DFT results

compound, space group, case, functional, remark, result
HgCdSe₂, "R3m, No. 160", -, r2SCAN+rVV10, the crystal is unstable, −ΔE_rxn for O₂ uptake 2.98 eV per molecule
TlCu₂VO₄, "P4̄2₁c, No. 114", species: O2, r2SCAN, -, −ΔE_rxn for O₂ uptake 3.05 eV per molecule; O₂ uptake by weight in the first reaction step 3.1 %
Tb2SnS5, Pbam, -, r2SCAN, the crystal is unstable, −ΔE_rxn for O₂ uptake 5.91 eV per molecule
Rb₂Se₃, "Cmc2₁, No. 36", -, r2SCAN+rVV10, -, −ΔE_rxn for O₂ uptake 3.37 eV per molecule; O₂ uptake by weight in the first reaction step 5.9 %